Calculated properties

- Lu2ScNbO7 [#8], same cell size and shape as Lu2AlNbO7: PBEsol hole conductivity effective mass (directional harmonic mean) 1.901 m0
- zinc-blende CdS [F-43m], +3% uniaxial strain along [110]: optB88-vdW hole conductivity effective mass (directional harmonic mean) 0.273 m0, total energy per atom referenced to zero strain 3.114 meV atom⁻¹, uniaxial tensile stress (negative in compression) 1.261 GPa; vs measured: unstrained CdS (P63mc): hole mass 0.8 m_e (300 K)
- MgIn2HfO6 [R-3]: GLLB-SC hole conductivity effective mass (directional harmonic mean) 1.979 m0
- hexagonal Al4SiC4, at 1.5 GPa: PBEsol hole conductivity effective mass (directional harmonic mean) 1.076 m0
- WSSe [#156]: rev-vdW-DF2 hole conductivity effective mass (directional harmonic mean) 0.920 m0
- Sr2SiH8 [C2/m]: OFR2 (remark: doubtful) hole conductivity effective mass (directional harmonic mean) 2.464 m0
- BaCaGeS4 [#11]: r2SCAN hole conductivity effective mass (directional harmonic mean) 0.791 m0
- LiNbFeSn [#216]: MGGAC hole conductivity effective mass (directional harmonic mean) 0.819 m0